Calculated properties

CsLuMnS3 [Cmcm, #63] was studied in DFT (r2SCAN), where its mean spins with what they induce (Mn) equals 4.87 μB.
TaFeRu2 [Fm-3m] was studied in DFT (r2SCAN), where its electrons per atom (filled shells, Ta 5d) equals 3.8, its band centre from the Fermi level (filled shells, Ta 5d) equals -3.35 eV, its electrons per atom (filled shells, Fe 3d) equals 6.3, its band centre from the Fermi level (filled shells, Fe 3d) equals -4.01 eV, its electrons per atom (filled shells, Ru 4d) equals 7.4 and its band centre from the Fermi level (filled shells, Ru 4d) equals -2.96 eV.
Within DFT (r2SCAN), Al3PdZr2 [R-3m, #166] is found to have a site moments (Zr) of 0.54 μB and a site moments (Pd) of 0.05 μB.
Within r²SCAN+rVV10, Br2CeH [P63/mmc, #194] is found to have a calculated band gap of 0.92 eV.
Within DFT (r2SCAN), HfTa5 [Cmmm, #65] is found to have a states at the Fermi level per eV per atom of its element (Hf 5d) of 1.26 and a states at the Fermi level per eV per atom of its element (Ta 5d) of 1.23.
Within r²SCAN+U, Bi2CuIrO6 [P-1, #2] is found to have a states at Fermi level with spin-orbit coupling of 0.26 per eV per atom.
Within DFT (r2SCAN), Fr2RbYF6 [Fm-3m] is found to have an electron density of states mass of 0.43 m_e, an effective density of conduction states at 300 K of 7e+18 per cm³, a distance to the next conduction band of 1.70 eV, a hole mass of 8.0 m_e, a hole density of states mass of 39 m_e and an effective density of valence states at 300 K of 6.1e+21 per cm³.
Ag5IF4 [C2/m] was studied in DFT (r2SCAN), where its electrons per atom (filled shells, Ag 4d) equals 9.9, its band centre from the valence band top (filled shells, Ag 4d) equals -2.24 eV, its electrons per atom (filled shells, I 5p) equals 5.3, its band centre from the valence band top (filled shells, I 5p) equals -3.05 eV, its electrons per atom (filled shells, F 2p) equals 5.7 and its band centre from the valence band top (filled shells, F 2p) equals -3.91 eV.